DFT results

| compound | system | theory | remark | energy of the final state relative to the neutral dangling bond alone and H2S in the gas [eV] |
|---|---|---|---|---|
| SiO₂ on Si₀.₇₅Ge₀.₂₅(001) strained to the silicon lattice | Si dangling bond (backed by two Si and one Ge, a model of the Pb1 centre) near the interface, 1.0 Å into the Si0.75Ge0.25 from interface 1, total charge 0, reaction: Si• + H2S → Si-SH + H | r2SCAN+rVV10 | one path at one site in one model; an end point may not be fully relaxed; the end is hardly a minimum; not checked against measurements | 1.42 |